{"formula": "VPtS2Se2", "sg": "Pm", "case": "on the lattice of TaPtS2Se2", "xc": "rev-vdW-DF2", "total magnetic moment per atom [μB/atom]": 0.16}
{"formula": "SnP", "sg": "P-3m1", "measured": "a = 4.392, c = 6.04 Å (hexagonal); SnP (hexagonal): density = 4.98 g/cm³ (298 K)", "xc": "rev-vdW-DF2", "ρ [g/cm^3]": 4.917, "average nearest-neighbor distance [angstrom]": 2.579, "cell parameter a [angstrom]": 4.004, "lattice parameter c [angstrom]": 7.280, "avg. NN distance at the Sn site (4 neighbors) [angstrom]": 2.654}
{"formula": "Zn3HgBeTe5", "sg": "Imm2", "xc": "r2SCAN", "ΔE_f [eV per atom]": -0.44}
{"formula": "Hf2W2N3", "sg": "Imm2", "case": "-3% biaxial strain in the (010) plane", "xc": "r2SCAN", "calculated band gap [eV]": 0.00}